| Crystal | Symmetry | Functional | Result |
|---|---|---|---|
| BiAlTaO6 | P312 | r²SCAN | main component Vzz of the EFG tensor at Bi -5.64 ×10²¹ V/m²; EFG asymmetry (Bi) 0.00; Bi quadrupolar coupling constant CQ (absolute value) 57.6 MHz; highest zero-field quadrupole resonance frequency of the Bi nuclei 9.60 MHz; main component Vzz of the EFG tensor at Al 0.22 ×10²¹ V/m²; EFG asymmetry (Al) 0.00 |
| V5NiPt4 | P4/mmm | r²SCAN | N(EF) with SOC 0.71 per eV per atom; cohesive energy Ec including the spin-orbit interaction 5.36 eV per atom |